Simulation summary

| compound | case | theory | remark | result |
|---|---|---|---|---|
| a shorted capacitor of tetragonal (P4mm) PbTiO3 (001) between Pt(001) electrodes | 17 cation planes thick, ending in TiO2, fcc Pt strained to fit the film, abrupt single-domain model, with Zr in place of all the outermost cations at its top interface, polarized toward the top interface | RPBE on r²SCAN+rVV10 geometries | not checked against measurements; a band edge is near the Fermi level in r2SCAN+rVV10, so carriers may spill into the film | out-of-plane electric field Ez inside the film (negative if antiparallel to P) 2.0 MV/cm |
| reaction Mo(acac)3(g) + 3/2 Si2H6(g) → Mo(s) + 3 SiH3OC(CH3)(CHC(CH3)(O))(g) | acac: acetylacetonate | ωB97M-V with measured sublimation enthalpies | this method missed its lab check | heat of reaction at 298 K (ΔH) -0.96 eV |
| V-substituted 2H-MoS2 (P63/mmc, 12.5% of the Mo sublattice, 2.3×10²¹ dopants/cm³) | bulk layered crystal, periodic array of neutral dopants, at the undoped r2SCAN+rVV10 lattice, site symmetry -6m2 | r²SCAN+rVV10 | not checked against measurements | mean radius R1 of the first coordination shell of V 2.350 Å; V off-center displacement 0.00 Å; ⟨dNN⟩ of the replaced atom in the pure host 2.405 Å |
| bare β-Ga2O3(010) | reaction Ga* + TaF5(g) → [1 Ta in Ga's place, with 2 F adsorbed]* + GaF3(g) at a top Ga atom (originally bonded to 3 O), 1.37 nm² cell | ωB97M-V//r²SCAN+rVV10 | not checked against measurements; the surface is metastable, as it has a lower form | energy change of the conversion reaction -1.83 eV |
| aqueous SiF3-H + F⁻ reaction (Si–H scission) | 3 further explicit waters, etchant at 1 mol/L, associative path | PBE0-D3(BJ)/SMD//B3LYP-D4 | this method missed its lab check; no saddle was found, so a constrained structure stands in for it | relative Gibbs energy of TS1 (Si-F formation, 25 °C, separated reactants taken as zero) 32.4 kJ/mol |
| Ru adatoms on a Ru(10-11) slab | 0.93 nm² cell | rev-vdW-DF2 | not checked against measurements; lies above a mixture of thinner and denser layers in rev-vdW-DF2 | average formation energy per adsorbate with respect to solid Ru, 4.3 adsorbates/nm² 0.60 eV; average formation energy per adsorbate with respect to solid Ru, 7.6 adsorbates/nm² 0.50 eV; average formation energy per adsorbate with respect to solid Ru, 9.7 adsorbates/nm² 0.30 eV; average formation energy per adsorbate with respect to solid Ru, 11.9 adsorbates/nm² 0.19 eV |
| gas-phase dissociative electron attachment e⁻ + SiF3(OPh) → SiF3⁻ + OPh | - | ωB97M-V//ωB97X-D3(BJ) | not checked against measurements | thermochemical threshold at 0 K 2.06 eV |
| Si0.75Ge0.25(001)-2×1 with co-adsorbed H on surrounding sites | reaction Si2H6(g) → SiH3* + SiH3* (dissociative adsorption) at the two atoms of one dimer (bare Si and bare Si), 2.41 nm² cell | HSE06-D3(BJ)//r²SCAN+rVV10 with a CCSD(T) cluster correction | r2SCAN+rVV10 missed its lab check on barriers; one random arrangement of the alloy | forward reaction barrier from the adsorbed state 0.47 eV; relative energy of the transition state (zero = separated reactants) 0.04 eV; reverse barrier 2.78 eV; overall reaction barrier, maximum energy rise from any state to a subsequent state 0.47 eV |